Computed values

tetragonal Al2InFe (I4/mmm) | PBEsol | density of states within about 0.2 eV of the Fermi level 0.673 states/eV per atom | mean Fermi velocity 2.862 10⁵ m/s | spin polarisation near the Fermi level -36.92 % | shear modulus (Hill average) 39.37 GPa | Young's modulus (Hill average) 106.4 GPa | elastic constant C11 159.3 GPa
cubic IrNbTa2 (Fm-3m) | LDA+SOC | density of states within about 0.2 eV of the Fermi level 0.456 states/eV per atom | mean Fermi velocity 3.141 10⁵ m/s
tetragonal ZnYLaCa (I4/mmm) | r2SCAN | density of states within about 0.2 eV of the Fermi level 1.046 states/eV per atom | shear modulus (Hill average) 20.64 GPa | Young's modulus (Hill average) 50.86 GPa | elastic constant C11 63.90 GPa | elastic constant C12 22.02 GPa | elastic constant C13 19.21 GPa
tetragonal ZnRu6Si (P4/mmm), cell parameters taken from Fe6ZnSi | rMS-RPBEl | density of states within about 0.2 eV of the Fermi level 0.898 states/eV per atom
NiAl2 (Fm-3m) | r2SCAN | density of states within about 0.2 eV of the Fermi level 0.419 states/eV per atom | mean Fermi velocity 9.189 10⁵ m/s
trigonal ZrTaC (P31m) | r2SCAN+SOC | density of states within about 0.2 eV of the Fermi level 0.639 states/eV per atom
cubic AlZnMgCa (F-43m) | PBEsol | density of states within about 0.2 eV of the Fermi level 0.307 states/eV per atom | mean Fermi velocity 9.200 10⁵ m/s | shear modulus (Hill average) 28.45 GPa | Young's modulus (Hill average) 70.82 GPa | elastic constant C11 65.03 GPa | elastic constant C12 36.76 GPa
CaIrSn (P4/nmm), -1.5% biaxial strain in the (001) plane | optB86b-vdW | density of states within about 0.2 eV of the Fermi level 0.512 states/eV per atom